{"compound": "SrPd3O6", "space_group": "#65", "system": "(021) face", "method": "r2SCAN", "E_vac − E_VBM [eV]": 4.92}
{"compound": "MnIr2", "space_group": "Cm", "method": "r²SCAN, from the optical spectrum", "Drude plasma frequency [eV]": 3.53}
{"compound": "Ca4S3", "space_group": "#220", "method": "r²SCAN+rVV10", "magnetic moment [μ_B/atom]": 0.29}
{"compound": "orthorhombic CaZrO3", "space_group": "Pnma", "method": "r²SCAN's bands fitted to HSE06's (with spin-orbit coupling)", "electronic band gap used (HSE06 hybrid functional, spin-orbit effects included) [eV]": 5.63}
{"compound": "Dy5As4S", "space_group": "I4/m", "method": "r2SCAN", "electrical resistivity of a square nanowire 8 nm wide at 300 K (r2SCAN, with any SOC correction) [μΩ·cm]": 40.0, "electron mean free time in the Drude model at 300 K [fs]": 20.1, "r2SCAN Ziman electron-phonon resistivity at 77 K, SOC-corrected where applicable [μΩ·cm]": 2.84, "plasma energy ħω_p (r2SCAN) [eV]": 3.61, "relative increase in electron-phonon resistivity with temperature at 300 K in r²SCAN (spin-orbit correction included, if any) [% per K]": 0.363, "ratio of worst-direction to best-direction resistivity in r2SCAN, after any SOC correction": 1.05}
{"compound": "Ba5Pt2Au2", "space_group": "#64", "method": "r2SCAN", "density ρ [g cm⁻³]": 8.04, "ΔE vs. competing phases [meV atom⁻¹]": 13, "cohesion energy [eV/atom]": 3.92, "electronic density of states at the Fermi level N(EF) [per eV per atom]": 0.46}
{"compound": "PtSnS", "space_group": "#198", "method": "HSE06 with spin-orbit coupling where it matters, averaged at 300 K, over all directions", "avg. mh* at the HSE06 level [m₀]": 0.358}
{"compound": "Ti3SnO", "space_group": "#221", "method": "r²SCAN+rVV10", "enthalpy of formation [eV/atom]": -1.32}